First-principles data

Q: What does SCAN+rVV10 give for CO2 [Pbcn]?
A: The energy relative to the P42/mnm structure is 5.76 meV/atom.

Task: estimate the r2SCAN+D3(BJ) result for α-KrF2 [I4/mmm].
Answer: energy relative to the P42/mnm structure -13.39 meV/atom

Task: estimate the SevenNet-0 (machine-learned potential) result for CSe2 [Cmce] (remark: doubtful: it includes the strain energy of another functional's geometry).
Answer: energy relative to the P42/mnm structure -6.54 meV/atom